DFT results

Formula, Symmetry, System, Theory, Result
K2MgCrF6, P4/mmm, element: Cr, r²SCAN+U+V (U and V by linear response), energy gap at the r²SCAN+U+V level 4.98 eV
MgVO3, R-3, -, DFT (r2SCAN), largest atom-resolved magnetic moment 0.73 μB; saturation magnetisation μ_0M_s 0.00 T
RbSc2F7, Cmmm, -, DFT (r2SCAN), V/N 14.3 Å³/atom
LiGaBr4, P21/c, -, HSE06+D3, theoretical direct band gap 4.73 eV; ρ_calc 4.04 g cm⁻³; decomposition energy (negative if stable) -29 meV per atom